According to r2SCAN, Gd2C3 [I-43d] has a nearest neighbours (C–C) of 1.33 Å and a nearest neighbours (Gd–C) of 2.55 Å.
At the r²SCAN+rVV10 level, C8H20N2NiO6 [P2_1/c] shows a volume of 8.1 Å³ per atom.
At the r²SCAN+rVV10 level, C10H8N4I4 [P-1] shows a mean Bader basin volume (C) of 9.9 Å³, a mean Bader basin volume (H) of 6.1 Å³, a mean Bader basin volume (N) of 14.2 Å³ and a mean Bader basin volume (I) of 45.1 Å³.
At the r2SCAN level, Ti3VC4 [I4/mmm] shows a reflectance (450 nm) of 48 %, a reflectance (550 nm) of 51 %, a reflectance (633 nm) of 48 % and a reflectance (650 nm) of 47 %.
According to r2SCAN, Cs2ReClF6 [C2/m] has a nearest neighbours (Re–F) of 1.87 Å, a nearest neighbours (Cs–F) of 3.21 Å and a nearest neighbours (Cs–Cl) of 3.53 Å.
According to r2SCAN, BiRuTe [P2_1/c] has a quadrupole coupling size (Ru) of 58.2 MHz, a highest NQR line (Ru) of 17.2 MHz, a field gradient Vzz (Te) of -11.5 ×10²¹ V/m² and a field gradient's asymmetry (Te) of 0.98.
At the r2SCAN level, Co6Ga5Al [Cmmm] shows a mean Bader charge (Co) of -0.58 e, a mean Bader charge (Ga) of 0.29 e and a mean Bader charge (Al) of 1.99 e.
According to r²SCAN+U+rVV10, MnAl2I2Br6 [C2/m] has a hole mass (at 11° from a) of 4.2 m_e, a hole mass (along b) of 7.2 m_e and a hole mass (at 11° from the normal to the ab plane) of 7.8 m_e.